Calculated properties

crystal  symmetry  case  functional  remark  result
Ag3/Al(111)  -  lowest flat-lying form  r²SCAN+rVV10  -  minimum Ag-Ag interatomic distance in the cluster 2.80 Å; shortest interatomic distance to Al in the surface 2.61 Å; cluster-projected net spin moment, Hirshfeld scheme 0.0 μ_B; adhesion energy relative to the free cluster frozen in its supported geometry (positive = bound) 5.28 eV
cubic zirconium mononitride  Fm-3m  Cu solute, rich limits set by the pure elements or spontaneous vacancies, ignoring other compounds  r²SCAN  this method missed its lab check  equilibrium Ea for Zr-vacancy-assisted diffusion from the ground-state site, Zr-rich 6.32 eV; equilibrium activation energy for diffusion by the N vacancy mechanism, relative to its most stable site (Zr-rich limit) 3.01 eV; equilibrium activation energy for diffusion by the Zr vacancy mechanism, relative to its most stable site (N-rich limit) 2.88 eV; equilibrium Ea for N-vacancy-assisted diffusion from the ground-state site, N-rich 8.43 eV
the reactant complex of the gas-phase reaction HfCl4 + SiH3NHSiH3 → Hf(N(SiH3)2)Cl3 + HCl  -  singlet; second reactant: a molecular model of an imide bridge; surface modeled: silicon nitride  ωB97X-D3(BJ)  -  ΔS(298 K, 1 bar) relative to separated reactants -181.1 J/(mol K); Hirshfeld fragment charge (first reactant) -0.14 e
free-standing HfO₂ slab (parent phase: non-polar orthorhombic Pbcn, orientation: (001), cation layers: 6)  -  indexed on a 4.9 × 5.7 × 5.2 Å cell, with 2 H2O taken up on each face per 28 Å² cell  r²SCAN+rVV10  not checked against measurements  average Bader charge on the cations of cation plane 1, counting inwards from the surface (mean of the two sides) 2.68 e; average Bader charge on the cations of cation plane 2, counting inwards from the surface (mean of the two sides) 2.67 e; average Bader charge on the cations of cation plane 3, counting inwards from the surface (mean of the two sides) 2.67 e
gas-phase dissociation Ru(allyl)I(CO)3 → Ru(allyl)I(CO)2 + CO  -  -  ωB97M-V//ωB97X-D3(BJ)  not checked against measurements  bond dissociation energy at 0 K 1.35 eV
magnesium interstitial in hydrogenated silicon nitride glass (SiN:H), 20 at.% hydrogen  -  mean over cells' lowest sites  DD-PBE0 on r²SCAN geometries  not checked against measurements; the glass is a bond-switching model; the guest binds to a flaw of the glass in some cells; a charge between them is left out, as it didn't stay on the guest  (2+/0) thermodynamic transition level above the valence band edge 2.81 eV
the reaction AlCpI* → AlI* + (Cp)* on Al/Rh-terminated RhAl(110)  -  -  optB88-vdW//rev-vdW-DF2  this method puts whole depositions too far uphill  surface reaction energy ΔE, each adsorbate in its own cell 0.00 eV
reaction Mo((CH3)3CN)2Cl2(g) + 1/3 O3(g) → Mo(s) + 2 CH3C(CH3)NH(g) + 1/2 C2H4(g) + CO(g) + 2 HCl(g)  -  -  rev-vdW-DF2  this method missed its lab check, putting depositions too far uphill  electronic reaction energy ΔEr 1.99 eV; ΔG at 200 °C with each gas at 1 bar -1.50 eV; ΔG at 300 °C with each gas at 1 bar -2.15 eV; ΔG at 400 °C with each gas at 1 bar -2.79 eV
the gas-phase dissociation CuCl(py) → CuCl + pyridine  -  py: pyridine  B2GP-PLYP-D3(BJ)//ωB97X-D3(BJ)  not checked against measurements  bond dissociation energy at 0 K 2.06 eV
bare W(110)  -  ordered monolayer of the thiol C6H6S (R-SH → RS* + ½ H2, R = phenyl), 3.54 molecules per nm², 1 per cell  rev-vdW-DF2  this kind of calculation missed its lab check; such tilts were far too large  tilt angle of the tails relative to the surface normal 46 degrees
the reaction OSiO* → SiO* + O* on Al/Ni-terminated NiAl(110)  -  -  harmonic transition-state theory on rev-vdW-DF2  this method missed its lab check on barriers  decadic logarithm of the forward rate coefficient in s⁻¹ at 200 °C 4.4; decadic logarithm of the forward rate coefficient in s⁻¹ at 300 °C 5.9; decadic logarithm of the forward rate coefficient in s⁻¹ at 400 °C 6.9; lg(k_rev/s⁻¹) at 300 °C, site-normalised, unit coverages 11.6
HCHO on a Si(100)-(2×1) slab whose dimer atoms each carry one Cl  -  coverage 0.85 per nm², intact  ωB97M-V//r²SCAN+rVV10  not checked against measurements; at best metastable, as a reacted form is lower in r2SCAN+rVV10  adsorption energy, negative when adsorption is favourable -0.17 eV
tetragonal copper dialuminide  I4/mcm  freestanding 0.5-nm-thick (100)-oriented thin film, 5 atomic layers, both faces Al-terminated and cut 1.09 Å above the next Al layer, 300 K, current along [010]  PBEsol on rescaled r²SCAN geometries  not checked against measurements  ballistic conductance normalised to width 8.64 G₀/nm; Sharvin conductance per unit area 1.34 ×10¹⁵ S/m²; ratio of ballistic conductance per cross-sectional area to that of the bulk 1.40; ratio of electrical conductivity to that of the bulk for a common constant relaxation time 1.23
GaAl3P4  P-43m  Bi on P's site, an ordered alloy  r²SCAN with HSE06 band edges  such peaks were too low in GaN  vertical emission energy for radiative electron capture by the +1 state 1.78 eV
amorphous Al2O3 with 7.2 OH per nm²  -  reaction O-H* + MoO2Cl2 → O-MoO2Cl* + HCl at a full inhibitor layer of ethanethiol (bound by EtSH + OH* → C2H5S* + H2O; 4.5 per nm²), 1.11 nm² cell  HSE06-D3(BJ)//r²SCAN+rVV10  not checked against measurements; an unconfirmed saddle; one patch of a glass that a learned potential made; the slab has a lower form  ETS relative to the separated reactants 0.28 eV; ETS − EIS, with the adsorbed state as initial state (IS) 1.42 eV
regular Zr–O bond near the interface between amorphous SiO₂ and amorphous ZrO₂ on top of it  -  2.1 Å into the amorphous ZrO2 from interface 1, total charge 0, reaction: Zr-O + H2 → Zr-H + H-O  r²SCAN + transition-state theory with a kT/h prefactor  one path at one site in one model; not checked against measurements  log10(kf/s⁻¹) with zero-point energy correction at 125 °C -16.7; log10(kf/s⁻¹) with zero-point energy correction at 400 °C -4.4; decadic logarithm of the ZPVE-corrected rate constant of the reverse reaction in s⁻¹ at 125 °C 10.2; decadic logarithm of the ZPVE-corrected rate constant of the reverse reaction in s⁻¹ at 400 °C 11.5
V_O in a Ti₃AlC(001)/m-HfO₂(001)/Ti₃AlC(001) stack  -  6.9 Å from the electrode's outer plane at interface 1, in the monoclinic HfO2, at a site bonded to 4 Hf, 7.5×10¹³ per cm²  LAK  one site in one model  charge state at the electrode Fermi level 0.00 e; number of electrons donated to the metal gate by the defect, Bader partitioning 0.00
PH adsorbed on Co/Si-terminated CoSi(100)  -  -  rev-vdW-DF2  some starts fell apart, so it may be short-lived  nearest-neighbour P_ads–Si_surf distance 2.21 Å; nearest-neighbour P_ads–Co_surf distance 2.31 Å; nearest-neighbour H_ads–Co_surf distance 1.57 Å; d(P–H) in the adsorbate 1.72 Å
Al(N(CH₃)₂)2I adsorbed on the Al-terminated Al₃Ta(110) surface  -  -  RPBE//rev-vdW-DF2  the same calculation in rev-vdW-DF2 missed its lab check  surface binding energy of the adsorbate, Eb (negative if bound) -1.57 eV; formation energy relative to Al(s), CH₄(g), NH₃(g), HI(g) and H₂(g) 1.73 eV
α-cristobalite SiO₂ (101) with silanol number αOH = 4.9 nm⁻² (single silanols)  -  surface O atom (bonded to H and Si, and to Hf of the adsorbate; donating an H bond to O; 0.1 Å above the adsorbate-free surface's top heavy atom) beside the adsorbed product of the step O-Hf(NEtMe)3* + glycol → O-Hf(NEtMe)2(OCH2CH2OH)* + HNEtMe (earlier: Hf(NEtMe)4 binds at O-H and loses NEtMe as HNEtMe), coverage 0.61 per nm²  r²SCAN+rVV10  the product may have lower forms  interatomic distance between bonded O and H atoms 0.99 Å; interatomic distance between bonded O and Si atoms 1.64 Å; r(O_surf–Hf_ads) 2.43 Å; r(H···O) as hydrogen-bond donor 1.74 Å
the gas-phase dissociation YCl2(SH)⁺ → YCl2 + SH⁺  -  -  ωB97M-V//ωB97X-D3(BJ)  not checked against measurements  0 K dissociation energy 5.07 eV
Cl substituting for Sc at the Σ11 (113)[1-10] symmetric tilt grain boundary in L12 Al3Sc  -  0.9 solute atoms per nm²  r²SCAN + Landauer transport  this method missed its lab check on pure metals' clean boundaries; may not be converged  ΔRA relative to the clean boundary -0.16 fΩ m²; resistance–area product (RA) 1.58 fΩ m²; electron reflection coefficient R (mean) 47.4 %; conductance per area from the Landauer formula 0.3007 ×10¹⁵ S/m²
tetragonal (P42/nmc) phase of HfO₂ doped with Gd on 12.5% of cation sites, with 3.12% of the O sites vacant for charge compensation  -  stress-free, one quasi-random Hf28Gd4O62 cell  r²SCAN  not checked against measurements; the tetragonal cell is distorted, and is tetragonal only on average  pseudocubic short-axis length 5.133 Å; intermediate-length cell edge in the pseudocubic setting 5.134 Å; longest cell edge in the pseudocubic setting 5.154 Å
gas-phase dissociation IrCp(PMe3) → Ir(PMe3) + Cp  -  -  r²SCAN-D4//ωB97X-D3(BJ)  not checked against measurements  bond dissociation energy at 0 K 3.15 eV
wurtzite ZnO with Li on 25% of the cation sites and Sc on 25% of the cation sites  -  stress-free, one quasi-random Zn24Li12Sc12O48 cell  r²SCAN+rVV10  -  CN_eff(Zn) 3.9; d_mean(Zn), bond length 1.979 Å; CN_eff(Li) 3.6; d_mean(Li), bond length 1.965 Å; CN_eff(Sc) 4.4; d_mean(Sc), bond length 2.025 Å
As-site-doped InAs (F-43m) with 2.8×10²⁰ S atoms per cm³ (1.56% of that sublattice)  -  periodic array of neutral dopants, at the undoped r2SCAN+rVV10 lattice, no spin-orbit coupling  LAK on r²SCAN geometries  not checked against measurements  rigid-band Fermi level above the CBM of the pristine host at the same electron density 1.073 eV; rigid-band DOS at EF of the host at the same n-type carrier concentration 1.8e+21 per eV per cm³
β-trisilicon tetranitride  -  erbium-for-silicon substitution, charge -1  PBEsol (partly with r²SCAN force constants) + T-matrix  not checked against measurements; the defect's scattering is probably a little low; a weak resonance can come from the cell's size; this method makes the pure crystal's conductivity far too high  resonant frequency of phonon–defect scattering 2.2 THz
isolated neutral Mn–Y atom pair  -  lowest electronic state found, relative to the separate atoms  scalar-relativistic CCSD(T)  not checked against measurements  energy relative to the separated atoms at R = 0.35 Å 4430.3 eV; energy relative to the separated atoms at R = 0.4 Å 3058.3 eV; energy relative to the separated atoms at R = 0.45 Å 2196.1 eV; energy relative to the separated atoms at R = 0.5 Å 1610.6 eV; energy relative to the separated atoms at R = 0.6 Å 907.3 eV; energy relative to the separated atoms at R = 0.8 Å 301.4 eV
IrO(EtCp) adsorbed on Ir(211)  -  -  rev-vdW-DF2  this method missed its lab check  ΔE_form (ref. Ir(s), CH₄(g), H₂O(g), H₂(g)) 5.28 eV
clean Si(001)-2×1, strained by +3.0% in its plane  -  reaction Sb (second layer) + Si (top layer) → Sb (top layer) + Si (second layer) (direct exchange between the top two layers; the two bonded atoms swap places directly, with no adatom or vacancy to help), 2.51 nm² cell  transition-state theory on r²SCAN+rVV10  not checked against measurements; a bare dimer is flat rather than buckled in some state; its electronic state is in doubt; on this stretched face a flat dimer may be lower  decadic logarithm of the kinetic constant for passing over the barrier, k in s⁻¹, at 400 °C 7.2; decadic logarithm of the kinetic constant for passing over the barrier, k in s⁻¹, at 600 °C 8.6; decadic logarithm of the kinetic constant for passing over the barrier, k in s⁻¹, at 800 °C 9.4; decadic logarithm of the kinetic constant for passing over the barrier, k in s⁻¹, at 1000 °C 10.0
gas-phase reaction Hf(OMe)3(OiPr) → HfH(OMe)3 + Me2CO  -  -  PBE0-D3(BJ)  not checked against measurements  enthalpy of reaction at 298 K 211.5 kJ/mol; entropy of reaction at 298 K and 1 bar 167 J/(mol K)
IrAl  Pm-3m  (210) surface, outer planes as cut: Ir/Al/Ir/Al at depths of 0.0/0.7/1.3/2.0 Å  RPBE//rev-vdW-DF2  not checked against measurements  workfunction 4.5 eV